Computed values

Calculations on a sheet of TiSnS₄ (keeping the ZrSnS₄ lattice) with DFT-PBE yield an avg. NN distance r_NN of 2.510 angstrom, a thickness excluding van der Waals radii of 2.805 angstrom and a mean distance between the titanium site and the 6 closest atoms of 2.493 angstrom.

Calculations on zirconium(IV) oxide (ZrO₂) (space group Pca2₁) (uniaxially strained by +3% along [010], zero transverse strain) with DFT-PBE yield an avg. NN distance r_NN of 2.098 angstrom, a shortest Zr nearest-neighbour distance of 2.075 angstrom and a d_max from Zr to its first coordination shell of 2.348 angstrom.

With DFT-PBE, we obtain for a sheet of niobium(IV) selenide (NbSe₂) (uniaxial strain ε_xx = +3%, x ∥ shortest lattice vector) an avg. NN distance r_NN of 2.612 angstrom, a thickness excluding van der Waals radii of 3.305 angstrom, a shortest Se nearest-neighbour distance of 2.612 angstrom, a d_max from Se to its first coordination shell of 2.626 angstrom and a transverse in-plane strain ε_trans of -0.544 %.

Calculations on PbV2P4O14 (space group P-1) (on the lattice of CdV2P4O14) with DFT-PBE yield an avg. NN distance r_NN of 1.618 angstrom and a mean distance between the lead site and the 6 closest atoms of 2.650 angstrom.

With DFT-PBE, we obtain for Sr2RuO2S2 (space group Imm2) (+1.5% uniaxial strain along [001], other dimensions held) an avg. NN distance r_NN of 2.334 angstrom, a shortest O nearest-neighbour distance of 1.937 angstrom and a d_max from O to its first coordination shell of 2.012 angstrom.

With DFT-PBEsol, we obtain for In2GaAlO6 (space group R3) (on the lattice of Sc2GaAlO6) an avg. NN distance r_NN of 1.930 angstrom and a mean distance between the indium site and the 6 closest atoms of 2.159 angstrom.

With rev-vdW-DF2, we obtain for Cu₃PbO₄ (space group Cm) (keeping the Sn₃PbO₄ lattice) an avg. NN distance r_NN of 1.919 angstrom and a mean radius of the first coordination shell around the copper site of 2.111 angstrom.

Calculations on InGaSeTe (space group P3m1) (+3.6% shear strain between [11-20] and [1-100]) with PBE+D3(BJ) yield an avg. NN distance r_NN of 2.631 angstrom, a shortest Ga nearest-neighbour distance of 2.455 angstrom and a d_max from Ga to its first coordination shell of 2.688 angstrom.

Calculations on a sheet of Zr₂S₂SeTe (biaxial in-plane strain ε = +6%) with DFT-PBE yield an avg. NN distance r_NN of 2.693 angstrom, a thickness excluding van der Waals radii of 3.075 angstrom, a shortest Zr nearest-neighbour distance of 2.596 angstrom and a d_max from Zr to its first coordination shell of 2.983 angstrom.

With DFT-PBE, we obtain for ordered Hf₀.₅Zr₀.₅Si (space group Cmmm) (keeping the HfTiSi₂ lattice) an avg. NN distance r_NN of 2.672 angstrom and a mean distance between the zirconium site and the 12 closest atoms of 2.863 angstrom.

Calculations on InGa₃Al₂N₆ (space group Cm) (+2% biaxial (001) strain at constant perpendicular cell length) with DFT-PBE yield an avg. NN distance r_NN of 1.964 angstrom, a shortest Ga nearest-neighbour distance of 1.955 angstrom and a d_max from Ga to its first coordination shell of 2.055 angstrom.

With DFT-PBEsol, we obtain for MgSc (space group Pm-3m) (on the lattice of MgAg) an avg. NN distance r_NN of 2.843 angstrom and a mean distance between the scandium site and the 8 closest atoms of 2.843 angstrom.

With DFT-PBE, we obtain for MnSnBi (space group Fmmm) (-2.25% biaxial (010) strain at constant perpendicular cell length) an avg. NN distance r_NN of 2.862 angstrom, a shortest Mn nearest-neighbour distance of 2.746 angstrom and a d_max from Mn to its first coordination shell of 2.928 angstrom.

Calculations on IrNi3Si4 (space group Pm) (+2% biaxial strain in the (100) plane, other dimensions held) with DFT-PBE yield an avg. NN distance r_NN of 2.348 angstrom, a shortest Ir nearest-neighbour distance of 2.381 angstrom and a d_max from Ir to its first coordination shell of 2.894 angstrom.

Calculations on In₃GaN₃As (space group Amm2) (sheared by +1.5% between the [001] and [100] axes) with DFT-PBEsol yield an avg. NN distance r_NN of 2.121 angstrom, a shortest In nearest-neighbour distance of 2.183 angstrom and a d_max from In to its first coordination shell of 2.293 angstrom.

With rVV10, we obtain for a sheet of SnAs2Se2Te2 an avg. NN distance r_NN of 2.844 angstrom, a thickness excluding van der Waals radii of 10.96 angstrom, a cell length a of 4.067 angstrom and a mean distance between the arsenic site and the 6 closest atoms of 2.882 angstrom.

With DFT-PBEsol, we obtain for a sheet of RuNiBr₆ (remark: doubtful) an avg. NN distance r_NN of 2.445 angstrom, a thickness excluding van der Waals radii of 2.753 angstrom, a cell length a of 6.253 angstrom and a mean distance between the bromine site and the 2 closest atoms of 2.454 angstrom.

With DFT (LDA), we obtain for Ba4HfZr3O12 (space group Im-3m) (+2% biaxial strain in the (001) plane, other dimensions held) an avg. NN distance r_NN of 2.267 angstrom, a shortest O nearest-neighbour distance of 2.065 angstrom and a d_max from O to its first coordination shell of 2.131 angstrom.

Calculations on trigonal tellurium (space group P3₁21) (under biaxial strain of -2% in the (0001) plane) with PBE+D3(BJ) (remark: doubtful) yield an avg. NN distance r_NN of 2.942 angstrom, a shortest Te nearest-neighbour distance of 2.942 angstrom and a d_max from Te to its first coordination shell of 2.942 angstrom.

With DFT-PBEsol, we obtain for C54-titanium disilicide (uniaxially strained by +2.25% along [010], zero transverse strain) an avg. NN distance r_NN of 2.527 angstrom, a shortest Si nearest-neighbour distance of 2.520 angstrom and a d_max from Si to its first coordination shell of 2.814 angstrom.

With DFT-PBEsol, we obtain for tungsten(IV) oxide (WO₂) (space group P4₂/mnm) (keeping the HfO₂ lattice) an avg. NN distance r_NN of 2.031 angstrom and a mean distance between the tungsten site and the 6 closest atoms of 2.094 angstrom.

With DFT-PBEsol, we obtain for a sheet of GeSe (+3% biaxial strain in its plane) an avg. NN distance r_NN of 2.498 angstrom, a thickness excluding van der Waals radii of 2.582 angstrom, a shortest Ge nearest-neighbour distance of 2.498 angstrom and a d_max from Ge to its first coordination shell of 2.684 angstrom.

Calculations on vanadium monohydride (VH) (space group Fm3̄m) (keeping the NiH lattice) with DFT-PBEsol yield an avg. NN distance r_NN of 1.834 angstrom and a mean distance between the vanadium site and the 6 closest atoms of 1.834 angstrom.

Calculations on Si₂CGe (space group P3m1) (uniaxially strained by +2.4% along [112̄0], zero transverse strain) with DFT-PBEsol yield an avg. NN distance r_NN of 2.062 angstrom, a shortest Si nearest-neighbour distance of 1.898 angstrom and a d_max from Si to its first coordination shell of 2.354 angstrom.